DFT results

At the r2SCAN+rVV10 level, SnTe2S6 in C2/m, No. 12 shows a volume per atom of 24.4 Å^3/atom.
According to r2SCAN, Zr4SnN3 (zirconium tin nitride) in P63/mmc, No. 194 has an optical dielectric constant (real part, 633 nm) of -6.9 and an ε2 at 633 nm of 26.
At the r2SCAN+U+rVV10 level, KTiBr3 (potassium titanium bromide) in P1, No. 1 shows a ⟨q_Bader⟩(K) of 0.87 e, a ⟨q_Bader⟩(Ti) of 1.44 e and a ⟨q_Bader⟩(Br) of -0.77 e.
According to r2SCAN+rVV10, YMgSc4Se8 in R3m has an average Bader volume of Y of 15.0 Å³, an average Bader volume of Mg of 7.0 Å³, an average Bader volume of Sc of 11.6 Å³ and an average Bader volume of Se of 36.2 Å³.